First-principles data

- rutile-based superlattice of TiO₂ and SiO₂ layered parallel to the (101) plane, 3 cation layers alternating with 1, unstressed P21/c phase, parent rutile axes, single-domain state at 0 K, strain held fixed: DFT-PBEsol (remark: the same calculation in r2SCAN+rVV10 missed its lab check; undoped rutile TiO2 comes out much too soft) secant permittivity along the layer normal between ±1 MV/cm 94.7, induced polarization P_ind (1 MV/cm, E ⊥ layers) 8.30 μC cm⁻², volumetric energy density on charging to 1 MV cm⁻¹ perpendicular to the layer planes 4.07 J/cm³
- a Si dangling bond (backed by two Si and one O) with added NH2 near the interface of HfO2/SiO2 on Si(001), 0.5 Å into the Si from interface 4, the lower (001) face of Si against SiO2: DFT-r2SCAN (remark: one site in one model; the site was built around H, so may be tight; a lower structure may be missing; its depth differs with its charge; not checked against measurements) passivation reaction energy (negative = exothermic) with N₂ and H₂ molecules as reservoirs, E_F at mid-gap of Si -2.81 eV, energy of passivation by NH₃ with elimination of 1/2 H₂ (E_F midway between the Si VBM and CBM, negative if exothermic) -1.82 eV
- Ir in #225, randomly distributed substitutional Ag on Ir sites, c = 12.0/100 per lattice site: DFT-PBEsol density 21.1 g/cm^3, volume change relative to the perfect crystal with the same number of lattice sites (uncertainty at least 0.5 percentage points) 1.7 %
- titanium silicide (TiSi) in #62, freestanding [001]-oriented nanowire, 1.06 nm in diameter,, 30-atom Ti₁₅Si₁₅ repeat unit, competing spin configuration, largest moment 0.85 μB, sum of moments 2.53 μB: DFT-r2SCAN (remark: magnetic here, unlike the bulk, perhaps spuriously) E − E_ref per 30-atom cell (ref. = spin state with local moments up to 0.84 μB and a summed moment of 2.17 μB) 0.002 eV
- clean Pt(111), ordered monolayer of the thiol C2H6S (R-SH → RS* + ½ H2, R = ethyl): rev-vdW-DF2 (remark: not checked against measurements; a small difference, which magnifies errors) differential reaction energy per molecule from 3.75 to 4.28 molecules/nm² (negative = favorable) -1.4 eV, differential reaction energy per molecule from 4.28 to 5.00 molecules/nm² (negative = favorable) -1.3 eV
- FeF3(01-12) at its fivefold site, reaction Fe* + 3 F* + Hacac(g) → Fe vacancy + FeF2(acac)(g) + HF(g) at a top Fe atom (originally bonded to 5 F), 1.33 nm² cell: RPBE//r2SCAN+rVV10 (remark: r2SCAN+rVV10 missed its lab check on which materials etch) energy change of the overall reaction per etched atom 1.84 eV
- α-Al2O3 in R-3c, interstitial Ni, neutral, 1e20 defects/cm³: HSE06 (partly with r2SCAN force constants) + T-matrix and Boltzmann transport (remark: the same calculation in r2SCAN missed its lab check) average rate of phonon scattering by defects at 2 THz 100 ns⁻¹, average rate of phonon scattering by defects at 3 THz 25 ns⁻¹, average rate of phonon scattering by defects at 4 THz 130 ns⁻¹, average rate of phonon scattering by defects at 6 THz 140 ns⁻¹, average rate of phonon scattering by defects at 8 THz 140 ns⁻¹, average rate of phonon scattering by defects at 12 THz 170 ns⁻¹
- clean 2×2 adatom–rest-atom reconstructed Si(111), etch step CCl4(g) → CCl3 (on 1 Si) + Cl (on 1 Si) (CCl4 breaking its C-Cl bond), 1.54 nm² surface cell: r2SCAN+rVV10 ZPVE correction to the activation barrier from the adsorbed state -0.02 eV, difference in zero-point vibrational energy between the transition state and the separated reactants -0.01 eV, ZPVE correction to the adsorption energy before reaction 0.01 eV, zero-point energy correction to the reaction energy, from separated reactants to product 0.02 eV
- wurtzite GaN in P63mc, Rh on Ga's site, charge 0, spin 1, about C3v symmetry, nucleus: Ga with 4 N at 1.94 to 1.96 Å, 3.22 Å from the atom with the most spin, mean of 3 alike: DFT-HSE06 N↑ − N↓ in the atom's Voronoi cell 0.005 electrons, s-orbital spin population in the atom's PAW sphere 0.002 electrons, site-projected net spin of p character (PAW sphere) 0.004 electrons
- [NbO(H₂PO₄)₂(OH)(H₂O)₂](aq), distorted octahedral, singlet, ligand bound by 2 phosphoryl O, protonated at phosphoryl O ×4; ligand, in any protonation state: phosphate: ωB97M-V/SMD//B3LYP-D4 with no outer waters net atomic charge of niobium from intrinsic atomic orbitals 1.84 e, average charge of one H₂PO₄ ligand from intrinsic atomic orbital analysis -0.57 e, IAO group charge averaged over the water ligands 0.14 e, partial charge on the hydroxide ligand from intrinsic atomic orbital analysis -0.36 e, intrinsic atomic orbital (IAO) partial charge of the oxo ligand -0.63 e, max q_IAO(H) 0.453 e
- interstitial In in a-SiCN:H with 21 at.% H, q = +3, average of the lowest-energy sites of the cells: DFT-r2SCAN (remark: the glass is a bond-switching model; the guest binds to a flaw of the glass in some cells) Bader charge on the In atom 1.12 e, net spin moment 0.0 Bohr magnetons
- a single H adatom on bare wurtzite ZnO(10-10): transition-state theory on rev-vdW-DF2 with r2SCAN+rVV10's prefactor (remark: the same calculation in r2SCAN+rVV10 missed its lab check on barriers) jump rate per path along the easiest diffusion direction at 25 °C 3e-05 s⁻¹, jump rate per path along the easiest diffusion direction at 100 °C 0.11 s⁻¹, jump rate per path along the easiest diffusion direction at 250 °C 1200 s⁻¹, jump rate per path along the easiest diffusion direction at 400 °C 200000 s⁻¹
- monoclinic Ga₂O₃, Ir_Ga, charge +1, spin 1/2, on the Ga site with 6 O at a mean 2.00 Å, about Cs symmetry, nucleus: Ir with 6 O at 1.95 to 2.04 Å, part of the defect and with the most spin: DD-PBE0 on HSE06 geometries (remark: transition-metal guests' couplings missed their lab check; much of the isotropic part may be the PAW potential's error; the PAW potential made test molecules' isotropic parts too large; the orbital term is left out, and may be large; the isotropic part lacks core polarization) isotropic ¹⁹³Ir hyperfine coupling a -77.8 MHz
- amorphous indium zinc oxide with an atomic In:Zn ratio of 2:1, O atom (bonded to 3 In and 1 Zn; 2.58 Å from the defect) at an O vacancy holding one H (charge -1; as H on metal; the missing O was bonded to 3 In; nearest metals In at 1.9 Å, In at 2.0 Å, In at 2.7 Å, Zn at 3.0 Å and Zn at 3.1 Å): HSE06 on r2SCAN geometries (remark: such values missed their lab check; a learned potential made the glass; it may ionize in a larger cell; metals trap two of the electrons, and in HSE06 such forms are almost never as stable as charge +1) electric quadrupole coupling constant C_Q of the O-17 nucleus 2.52 MHz
- hydroxylated hexagonal La₂O₃(0001) (10.0 OH nm⁻²), reaction O-H* + Ta(NMe2)5 → O-Ta(NMe2)4* + HNMe2 (first ligand exchange), 1.20 nm² surface cell: ωB97M-V//r2SCAN+rVV10 (remark: r2SCAN+rVV10 missed its lab check on barriers) activation energy with respect to the adsorbed reactant 0.35 eV, transition state energy with respect to the isolated reactants -1.02 eV, barrier for the back reaction of the adsorbed products 1.09 eV, overall kinetic barrier for reaction and desorption (largest cumulative climb between any state and a later one) 0.37 eV
- the aqueous cleavage of the Ga-O bond of [Ga(OH)3-OSi(OH)3]⁻ (a cluster model of a silicate of Ga) by H2O2 (keeping its O-O bond), 3 further explicit waters, etchant at 1 mol/L, an alternative to the lowest path found, a path on which the metal first binds the new group: ωB97M-V/C-PCM//B3LYP-D4 (remark: this method missed its lab check; the metal has fewer neighbors than in many solids, so may react far more easily than its film; the metal may hold too few waters; ωB97M-V's barriers on metals are below measured ones; forms with a further bridge, which can be much lower, were left out) Δ‡G at 25 °C (greatest increase from the reactants or any preceding local minimum) 75.2 kJ/mol
- elementary step CH₃N(CH₃)CH₂CHNCH₃* + * → CH₃N(CH₃)CH₂CHNCH₂* + H* on NiAl(100) with Al termination: harmonic transition-state theory on rev-vdW-DF2 (remark: this method missed its lab check on barriers) log10 of the forward rate constant in s⁻¹ at 200 °C 7.1, log10 of the forward rate constant in s⁻¹ at 300 °C 8.2, log10 of the forward rate constant in s⁻¹ at 400 °C 8.9, log10 k_b (s⁻¹ per site, unit coverages) at 300 °C 6.5, reactive sticking coefficient at 300 °C (log10) 0.0
- SiH3SiH2 adsorbed on Si-terminated NbSi2(10-12) precovered with 6.5 Br per nm², 1.53 nm² cell: optB88-vdW//rev-vdW-DF2 (remark: the same calculation in rev-vdW-DF2 missed its lab check on clean surfaces; the surface itself rearranges; the layer rearranges into a higher form than its reference, and a lower one may exist; an adsorbed state may be short-lived) reaction energy of formation from gaseous SiH₄ and gaseous H₂ -0.33 eV
- the third transition state in the aqueous cleavage of the Sc-O bond of Sc(OH)F(H2O)-OSc(OH)2(H2O) (a cluster model of Sc2O3) by H2O2 (keeping its O-O bond), 3 further explicit waters, etchant at 1 mol/L, a path on which the metal first binds the new group; at this point: Sc-O breaks: B3LYP-D4/C-PCM Sc–O distance to the leaving group 3.043 Å, absolute value of the imaginary frequency 100 cm⁻¹
- 4H-SiC, phosphorus replacing silicon next to vanadium replacing silicon, 4H polytype, charge +1, spin 1/2, on the quasi-cubic site of Si and the quasi-cubic site of Si, about C1 symmetry, nucleus: P with 4 C at 1.78 to 1.82 Å, part of the defect, 3.12 Å from the atom with the most spin: DFT-HSE06 (remark: the isotropic part lacks core polarization) isotropic hfcc a(³¹P) 76.1 MHz, axial hyperfine parameter b of phosphorus-31 (with A∥ = a + 2b) 5.22 MHz
- zinc-blende ZnS in F-43m, S on Zn's site, net spin 0 μB at charge 0 and 1 μB at charge -1: DD-r2SCAN + one-dimensional multiphonon theory with HSE06 coupling (remark: a lower electronic state was found; the carrier changes its orbital on the way; one vibration describes it poorly; from an extrapolated curve; such values missed their lab check badly, and real capture can be far faster) direct MPE electron capture cross section at 300 K (initial charge 0) 2.5e-16 cm²
- Hf₀.₅Zr₀.₅O₂ on SiO₂ (both amorphous), Si atom (bonded to 4 O at 1.60 to 1.65 Å; 3.4 Å from the defect's centre; 2.3 Å into the amorphous SiO2 from the interface) at interstitial H (charge +1; 2.0 Å into the amorphous SiO2 from the interface) in a stack: r2SCAN ΔSCF on HSE06 geometries (remark: atoms' shifts narrowly missed their lab check; one small model of the interface; the frozen core made Si's shifts 12% too large in test molecules; not converged with the cell's size) Si 2p binding energy shift relative to the average inside the defect-free amorphous SiO₂ 0.14 eV
- H/Si₀.₅Ge₀.₅(100)-(2×1) with two H per dimer (one on each atom), band of the bend of SiH bonded to three Ge (mixed with the bend of SiH bonded to two Ge and Si; 2 modes per cell) at the reacting site before the step Si-H* + Hf(NMe2)4 → Si-Hf(NMe2)3* + HNMe2, cell area 1.2 nm²: r2SCAN+rVV10 (remark: not checked against measurements; one random arrangement of the alloy) IR intensity per cell with the field normal to the surface 0.0 km/mol
- amorphous gallium zinc oxide with an atomic Ga:Zn ratio of 5:1, O atom (bonded to 3 Ga at 1.83 to 1.93 Å), quenched sample no. 4, free of defects: DFT-r2SCAN (remark: such values missed their lab check; a learned potential made the glass) electric quadrupole coupling constant C_Q of the O-17 nucleus 4.48 MHz, asymmetry η_Q of the quadrupole coupling tensor 0.66
- Ta3N5 in Cmcm, Rh on Ta's site, on the 8f site with 6 N neighbours at a mean 2.09 Å, with chemical potentials relative to the elements of -0.3 eV for Rh and -1.68 eV for Ta: r2SCAN with HSE06 band edges (remark: not checked against measurements) defect formation energy ΔH_D,q (q = +5, E_F = E_V) 1.93 eV, defect formation energy ΔH_D,q (q = +4, E_F = E_V) 2.28 eV, defect formation energy ΔH_D,q (q = +3, E_F = E_V) 2.83 eV, defect formation energy ΔH_D,q (q = +2, E_F = E_V) 3.51 eV, defect formation energy ΔH_D,q (q = +1, E_F = E_V) 5.19 eV, defect formation energy ΔH_D,q (q = -1, E_F = E_V) 6.51 eV
- hydroxylated monoclinic ZrO2(-111), with 4.5 bridging OH per nm², C atom (in C3H9NOZr; bonded to 3 H and C) of the adsorbed product of the step (O)2Zr(NEtMe)2* + H2O → (O)2Zr(NEtMe)(OH)* + HNEtMe (earlier: Zr(NEtMe)4 binds at O-H and loses NEtMe as HNEtMe, then the grafted group loses NEtMe as HNEtMe to another O-H), coverage 0.75 per nm²: r2SCAN ΔSCF on r2SCAN+rVV10 geometries (remark: not checked against measurements; the product may have lower forms) C 1s binding energy shift vs. C bonded to 3 H and C in gas-phase TEMAZ -0.60 eV, initial-state part of the C 1s shift (relative to C bonded to 3 H and C in gaseous Zr(NEtMe)4) 0.23 eV, final-state (screening) part of the C 1s shift (relative to C bonded to 3 H and C in gaseous Zr(NEtMe)4) -0.83 eV
- the gas-phase protolysis SiH2I2 + PH3 → PH2SiHI2 + H2: ωB97M-V//ωB97X-D3(BJ) (remark: this method missed its lab check on activation energies) enthalpy of the singlet transition state relative to the separated reactants at 298 K 229.6 kJ/mol
- a free-standing (001) film of 4 cation layers cut from tetragonal (P42/nmc) HfO2, indexed on a 3.6 × 3.6 × 5.2 Å cell, with 2 × (O replaced by 2 F) on each face per 25 Å² cell: r2SCAN+rVV10 (remark: not checked against measurements; the film left that phase as it relaxed, and what it became depends on the search; the bare film is only metastable) substitution energy per O replaced with 2 F, relative to the clean slab, with HF as reactant and H₂O as by-product (negative if exothermic) -2.554 eV
- tungsten carbide (W₂C) in #162, one F atom captured by the C monovacancy, most stable C vacancy site, F with 6 W and 1 C neighbors: r2SCAN+rVV10 on rescaled r2SCAN geometries (remark: not checked against measurements; includes the vacancy's move to another kind of site) binding energy of interstitial fluorine to the vacancy excluding ZPE (positive for attraction) 0.06 eV, F–vacancy binding energy (relative to interstitial F, positive for attraction, with r2SCAN ZPE correction) 0.05 eV
- CHOH* → HCO* + H* step on the (101) face of Al/Cu-terminated θ-CuAl₂: harmonic transition-state theory on optB88-vdW//rev-vdW-DF2 (remark: the same calculation in rev-vdW-DF2 missed its lab check on barriers; the surface itself rearranges) log10 k_b (s⁻¹ per site, unit coverages) at 300 °C 2.5
- zinc-blende GaAs in F-43m, O on As's site next to Si on Ga's site, charge +1, spin 1/2, about C1 symmetry, nucleus: Si with 1 O at 1.62 Å and 3 As at 2.38 to 2.48 Å, part of the defect, 3.96 Å from the atom with the most spin: PBEsol on HSE06 geometries (remark: this charge is never the stable one; rough, as it's sensitive to the k-mesh; the isotropic part lacks core polarization) ²⁹Si Fermi contact term -0.70 MHz, ²⁹Si anisotropic HFCC A_aniso (A∥ = A_iso + 2A_aniso) -2.08 MHz
- hafnium nitride (HfN) in #225, freestanding [111]-oriented nanowire, 0.61 nm in diameter,, 20-atom Hf₁₀N₁₀ repeat unit, competing spin configuration, largest moment 0.16 μB, sum of moments 1.01 μB: RPBE on rescaled r2SCAN geometries (remark: partly reconstructed from the ideal cut) E − E_ref per 20-atom cell (ref. = spin state with local moments up to 0.17 μB and a summed moment of 0.81 μB) 0.068 eV